{"formula": "amorphous SiO₂ with 4.1 F atoms/nm²", "case": "N atom (bonded to 2 H and C, and to Si of the surface; donating an H bond to O) of intact adsorbed (3-aminopropyl)triethoxysilane, coverage 0.69 per nm²", "xc": "r²SCAN ΔSCF on r²SCAN+rVV10 geometries", "remark": "not checked against measurements; one small patch, and a learned potential made the glass; the surface is metastable, as it has a lower form", "core-level N 1s binding-energy shift (relative to N bonded to 2 H and C in gaseous APTES) [eV]": 1.70, "initial-state part of the N 1s shift (relative to N bonded to 2 H and C in gaseous APTES) [eV]": 2.94, "final-state (screening) part of the N 1s shift (relative to N bonded to 2 H and C in gaseous APTES) [eV]": -1.24}
{"formula": "HfO₂(1̄11) (monoclinic, hydroxylated, 2.3 terminal OH + 2.3 bridging OH + 2.3 H₂O per nm²)", "case": "N atom (in C8H26N4Zr; bonded to H, 2 C and Zr; donating an H bond to O; one of 2 alike) of reacted Zr(NMe2)4 (turned into C8H26N4Zr (with H2 from the slab, on O)), coverage 0.76 per nm²", "xc": "r²SCAN ΔSCF on r²SCAN+rVV10 geometries", "remark": "not checked against measurements; other products may be lower", "N 1s core-level shift relative to N bonded to 2 C and Zr in gas-phase Zr(NMe2)4 [eV]": 1.84, "initial-state contribution to the N 1s core-level shift relative to N bonded to 2 C and Zr in gas-phase Zr(NMe2)4 [eV]": 2.19, "final-state effect in the N 1s core-level binding energy shift with respect to N coordinated to 2 C and Zr in gas-phase TDMAZ [eV]": -0.35}